Calculated properties

compound & symmetry & method & result \\
\hline
Br2MgMnS4Sb2 & C2/m, monoclinic & r²SCAN+rVV10 & antiferromagnetic transition temperature 34 K; magnetic transition temperature (MFA) 63 K; TCW -49 K; bandwidth of spin-wave excitations 9.6 meV; largest spin-wave velocity 5.5 km s⁻¹ \\
Ag4Ba5Mg & P4/mmm, tetragonal & DFT (r2SCAN) & elastic stiffness constant C11 38.4 GPa; elastic stiffness constant C12 15.4 GPa; elastic stiffness constant C13 16.5 GPa; elastic stiffness constant C33 36.1 GPa; elastic stiffness constant C44 12.3 GPa; elastic stiffness constant C66 13.1 GPa \\